Computed values

At the DD-PBE0 on HSE06 geometries level, an interstitial hydrogen atom complexed with an oxygen atom occupying a nitrogen lattice site (H_i–O_N) in h-BN (at the measured lattice, charge +1, spin 1/2, about Cs symmetry, nucleus: B with 3 N at 1.44 to 1.46 Å, 2.35 Å from the atom with the most spin, mean of 2 alike) shows a ¹¹B Fermi contact term A_iso of -3.69 MHz, an A_dip(¹¹B) (A∥ = A_iso + 2A_dip) of 1.19 MHz, a nuclear quadrupole coupling constant of ¹¹B of 3.73 MHz and a net spin within the atom's Voronoi cell of 0.004 electrons.